When rhombohedral LiNbO3 (space group R3c) is calculated with HSE06@PBE, the calculated band-gap energy is 5.46 eV. Experiment gives it an optical gap of 3.78 eV.
When the (010) surface of HfTiVN3 (space group Imm2) (6.5 Å film) is calculated with PET-OMat-S (machine-learned potential), the specific surface energy is 1.13 J/m2.